{"formula": "tetragonal Y3TaPd12", "sg": "P4/mmm, no. 123", "case": "neutral palladium monovacancy (site 2 of 5), supercell size: 32 atoms, reference: pure elements", "xc": "SOGGA", "remark": "doubtful: it includes the strain energy of another functional's geometry", "energy of formation [eV]": 2.63}
{"formula": "orthorhombic Ga8P6AsSb", "sg": "Amm2, no. 38", "case": "neutral gallium monovacancy (next to 1 As, 2 P and 1 Sb), supercell size: 32 atoms, reference: pure elements", "xc": "optB88-vdW", "remark": "doubtful: it includes the strain energy of another functional's geometry", "energy of formation [eV]": 1.96}
{"formula": "monoclinic Hf2WTiO8", "sg": "C2, no. 5", "case": "neutral oxygen monovacancy (next to 2 Hf and 1 Ti), supercell size: 36 atoms, reference: pure elements", "xc": "DFT-HSE06", "remark": "doubtful: it includes the strain energy of another functional's geometry", "energy of formation [eV]": 5.47}
{"formula": "trigonal Ru3RhPt2", "sg": "P3m1, no. 156", "case": "neutral platinum antisite on the ruthenium site (next to 3 Rh and 9 Ru), supercell size: 54 atoms, reference: pure elements", "xc": "PET-OMat-S (machine-learned potential)", "energy of formation [eV]": 0.17}